Calculated properties

Al0.867Co0.133P (F-43m, No. 216), chemically disordered alloy
functional: r²SCAN
mixing energy: 69.6 meV/atom
interaction parameter: 1.205 eV per shared site
net spin moment: 0.10 μB/atom
volume above Vegard's law: 1.4 %